Simulation summary

r2SCAN+rVV10 gives aniline adsorbed on bare amorphous InGaZnO4 (not dissociated, surface concentration 0.86E14 cm-2) (remark: one small patch, and a learned potential made the glass) a shortest bond from adsorbate N to surface Zn of 2.08 Å, a shortest hydrogen bond (N-H···O, from the adsorbate's H to the acceptor) of 2.06 Å, a largest change in C-N bond length on adsorption of 0.042 Å and a largest change in N-H bond length on adsorption of 0.023 Å.